{"compound": "tetragonal (P42/nmc) HfO2 with Gd on 12.5% of the cation sites and compensating vacancies on 3.12% of the O sites", "system": "clamped to the polar phase's (001) plane at +2% biaxial strain, in its own lowest orientation, one quasi-random Hf28Gd4O62 cell", "method": "DFT-LDA", "remark": "not checked against measurements; the tetragonal cell is distorted, and is tetragonal only on average; 4f levels left out", "theoretical band gap (counting any defect levels) [eV]": 4.1}